[r²SCAN] Sc4Hf3Zr (space group C2/m, monoclinic): distance between the nearest scandium and hafnium atoms = 3.15 Å, distance between the nearest scandium and zirconium atoms = 3.19 Å
[r²SCAN+U] Sr14Fe14O39 (space group P1, triclinic): distance between the nearest iron and oxygen atoms = 1.82 Å, distance between the nearest strontium and oxygen atoms = 2.53 Å
[r²SCAN] Mg2In8Al (space group P4/mmm, tetragonal): distance between the nearest indium and aluminum atoms = 2.93 Å, distance between the nearest magnesium and indium atoms = 3.21 Å, closest In–In contact distance = 3.22 Å
[r²SCAN] Ti3FeCo2 (space group P-3m1, trigonal): distance between the nearest titanium and cobalt atoms = 2.56 Å, distance between the nearest titanium and iron atoms = 2.56 Å
[r²SCAN] Au5Al4 (space group Immm, orthorhombic): distance between the nearest gold and aluminum atoms = 2.68 Å, closest Au–Au contact distance = 2.72 Å
[r²SCAN+rVV10] LaAgSe2 (space group R-3m): distance between the nearest silver and selenium atoms = 2.93 Å, distance between the nearest lanthanum and selenium atoms = 3.00 Å
[r²SCAN] Ca5Al9 (space group R-3m): closest Al–Al contact distance = 2.69 Å, distance between the nearest calcium and aluminum atoms = 3.08 Å
[r²SCAN+U] Co2Mn3Cr(PO4)6 (space group P1): distance between the nearest phosphorus and oxygen atoms = 1.49 Å, distance between the nearest manganese and oxygen atoms = 1.83 Å, distance between the nearest chromium and oxygen atoms = 1.93 Å, distance between the nearest cobalt and oxygen atoms = 2.05 Å
[r²SCAN+rVV10] Sr8P5H (space group I-4, tetragonal): distance between the nearest strontium and phosphorus atoms = 2.98 Å, distance between the nearest strontium and hydrogen atoms = 3.05 Å
[r²SCAN] Ca4Mg2Ag5 (space group Ibam): closest Ag–Ag contact distance = 2.92 Å, distance between the nearest calcium and silver atoms = 2.92 Å, distance between the nearest magnesium and silver atoms = 2.92 Å, closest Mg–Mg contact distance = 2.92 Å
[r²SCAN] Y3PdO (space group Cmcm): distance between the nearest yttrium and oxygen atoms = 2.44 Å, distance between the nearest yttrium and palladium atoms = 2.91 Å
[r²SCAN+rVV10] C12H18N2S4 (space group P21/c): distance between the nearest carbon and hydrogen atoms = 1.09 Å, distance between the nearest carbon and nitrogen atoms = 1.26 Å, distance between the nearest carbon and sulfur atoms = 1.77 Å
[r²SCAN] ErPt2Si (space group Pnma, orthorhombic): distance between the nearest platinum and silicon atoms = 2.46 Å, distance between the nearest erbium and silicon atoms = 2.93 Å
[r²SCAN] MgZr3Rh2 (space group P4mm): distance between the nearest zirconium and rhodium atoms = 2.76 Å, distance between the nearest magnesium and rhodium atoms = 2.79 Å
[r²SCAN+rVV10] C12H20N2O2 (space group P-1): distance between the nearest hydrogen and nitrogen atoms = 1.02 Å, distance between the nearest carbon and hydrogen atoms = 1.08 Å, distance between the nearest carbon and oxygen atoms = 1.22 Å, distance between the nearest carbon and nitrogen atoms = 1.32 Å
[r²SCAN] Tm4Mn4Sn7 (space group I4/mmm): distance between the nearest manganese and tin atoms = 2.78 Å, closest Sn–Sn contact distance = 2.88 Å, distance between the nearest thulium and tin atoms = 2.99 Å
[r²SCAN+U] Mg14NiFeO16 (space group Pmmm, orthorhombic): distance between the nearest magnesium and oxygen atoms = 2.06 Å, distance between the nearest nickel and oxygen atoms = 2.07 Å, distance between the nearest iron and oxygen atoms = 2.10 Å
[r²SCAN+U+rVV10] Ti3OCl7 (space group Cm, monoclinic): distance between the nearest titanium and oxygen atoms = 1.91 Å, distance between the nearest titanium and chlorine atoms = 2.41 Å
[r²SCAN] Na2LiScF6 (space group P21/c, monoclinic): distance between the nearest scandium and fluorine atoms = 2.01 Å, distance between the nearest lithium and fluorine atoms = 2.03 Å, distance between the nearest sodium and fluorine atoms = 2.27 Å
[r²SCAN] TiNbGa6 (space group P4/mmm, tetragonal): closest Ga–Ga contact distance = 2.67 Å, distance between the nearest niobium and gallium atoms = 2.67 Å, distance between the nearest titanium and gallium atoms = 2.67 Å
[r²SCAN+rVV10] C12H13ClN2OS (space group P-1): distance between the nearest hydrogen and nitrogen atoms = 1.03 Å, distance between the nearest carbon and hydrogen atoms = 1.08 Å, distance between the nearest carbon and oxygen atoms = 1.22 Å, distance between the nearest carbon and nitrogen atoms = 1.32 Å, closest C–C contact distance = 1.39 Å, distance between the nearest carbon and sulfur atoms = 1.68 Å
[r²SCAN+rVV10] RbKHfTe3 (space group P21/m, monoclinic): distance between the nearest hafnium and tellurium atoms = 2.73 Å, distance between the nearest potassium and tellurium atoms = 3.40 Å, distance between the nearest rubidium and tellurium atoms = 3.59 Å
[r²SCAN+rVV10] Rb3Pu2ZrSe6 (space group C2/m, monoclinic): distance between the nearest zirconium and selenium atoms = 2.75 Å, distance between the nearest plutonium and selenium atoms = 2.94 Å, distance between the nearest rubidium and selenium atoms = 3.35 Å
[r²SCAN] Ti2ON2 (space group P1, triclinic): distance between the nearest titanium and nitrogen atoms = 1.92 Å, distance between the nearest titanium and oxygen atoms = 1.99 Å